CuAl2 [I4/mcm, no. 140], Pt diffusion by exchange with a vacancy, starting from Pt on Al's site and a vacancy of Al, whose lowest pair has Pt moved to Cu's site by r2SCAN => magnetic moment of Pt at the transition state 0 μB, relaxation volume at the saddle point -7.9 Å3, d_min(Pt-Al) at the TS 2.48 Å, d_min(Pt-Cu) at the TS 2.52 Å